First-principles data

| Formula | Functional | Remark | Standard deviation of the ε(+2/0) transition level across defect sites [eV] | σ of ε(+2/0) over sites, after any downhill hop at each charge [eV] |
|---|---|---|---|---|
| an O vacancy holding two H in amorphous In-Ga-Zn oxide (In:Ga:Zn = 5:1:6) | HSE06 | a learned potential made the glass; not checked against measurements; the RPA puts such levels lower in energy; some of its traps are shallow in r2SCAN, and may ionise in a larger cell | 0.24 | 0.29 |